First-principles data

r2SCAN+rVV10 gives the band of the Hf-Cl stretch of Cl bonded to Hf (the lower in wavenumber of 2 such; one mode per cell) at the reacting site after the step O-HfCl3* + N2H4 → O-HfCl2(NHNH2)* + HCl (earlier: HfCl4 binds at O-H and loses Cl as HCl) on hydroxylated (101) face of α-cristobalite SiO2 with 4.9 OH nm⁻² present as single silanols (slab model with a cell area of 1.6 nm²) (remark: not checked against measurements; the product may have lower forms; less sure, as it couples to atoms that were held) an infrared intensity (per cell, field normal to the surface) of 4.7 km/mol.
rev-vdW-DF2 predicts that the band of the Ge-B stretch of BH2 bonded to Ge and Si (mixed with the Si-B stretch of BH2 bonded to Ge and Si; motion of the slab's own bonds; one mode per cell) at the reacting site after the step B2H6(g) → BH3* + BH3(g) (at the two atoms of one dimer (bare Si and bare Ge)) on Si(001)-(2×1) slab with the remaining surface sites passivated by hydrogen (slab model with a cell area of 2.4 nm²) (remark: not checked against measurements; the product may have lower forms) has an infrared intensity (per cell, field normal to the surface) of 0.4 km/mol.